Calculated properties

Task: estimate the PET-OMAD-S (machine-learned potential) result for WZr$_{8}$ (#139).
Answer: ΔE$_{f}$ 0.08 eV/atom

Q: What does r2SCAN+D3(BJ) give for krypton (#225) (+3% biaxial strain in (111), no Poisson relaxation)?
A: The computed band gap E$_{g}$ is 8.00 eV.
When unstrained Kr (solid) is measured, the band gap is 11.6 eV (between occupied and unoccupied single-particle bands).